{"compound": "FeCl2(10-14)", "system": "reaction Fe(CH3CN)* + 2 Cl* → Fe vacancy + FeCl2(CH3CN)(g) at a top Fe atom (originally bonded to 5 Cl), 1.50 nm² cell", "method": "HSE06-D3(BJ)//r2SCAN+rVV10", "remark": "not checked against measurements; includes a rearrangement of the surface; the vacancy's form may be peculiar to r2SCAN+rVV10", "ΔE_des of the etch product [eV]": 3.36}
{"compound": "CrF₃(011̄2) at its fivefold site", "system": "reaction Cr(hfac)* + 2 F* → Cr vacancy + CrF2(hfac)(g) at a top Cr atom (originally bonded to 5 F), 1.27 nm^2 surface supercell", "method": "RPBE//r2SCAN+rVV10", "remark": "not checked against measurements; includes a rearrangement of the surface", "ΔE_des of the etch product [eV]": 2.93}
{"compound": "chlorinated monoclinic HfO2(-111), with 9.2 Cl per nm²", "system": "reaction Hf(NH2)4* → Hf vacancy + Hf(NH2)4(g) at a top Hf atom (originally bonded to 4 O and 3 Cl), 1.31 nm² cell", "method": "ωB97M-V//r2SCAN+rVV10", "remark": "not checked against measurements; includes the strain of a crowded layer; may include a rearrangement of the surface", "ΔE_des of the etch product [eV]": 4.69}
{"compound": "(001) surface of SnF₄", "system": "reaction SnH3* + F* → Sn vacancy + SnH3F(g) at a top Sn atom (originally bonded to 6 F), 1.65 nm^2 surface supercell", "method": "r2SCAN+rVV10", "remark": "not checked against measurements; a state may be metastable", "ΔE_des of the etch product [eV]": 3.64}